crystal	symmetry	case	method	result
Hg2Mg2Se3Te	P-4m2, no. 115	(100) biaxial strain, ε = -0.8%	LDA	energy relative to the unstrained cell 0.789 meV/atom; mean in-plane stress, positive in tension -0.566 GPa
fergusonite LuNbO4	C2/c	+1.6% uniaxial strain along [100]	MACE-MPA-0+D3(BJ) (machine-learned potential)	energy relative to the unstrained cell 1.605 meV/atom; uniaxial stress, positive in tension 2.554 GPa
GaAlAs2	P3m1, no. 156	(0001) biaxial strain, ε = +1.5%	PBEsol+D3(BJ)	energy relative to the unstrained cell 5.181 meV/atom; mean in-plane stress, positive in tension 2.437 GPa
TiGeO4	I-4m2, no. 119	(001) biaxial strain, ε = -2%	rigid-ion Morse (force field)	energy relative to the unstrained cell 9.465 meV/atom; mean in-plane stress, positive in tension -7.035 GPa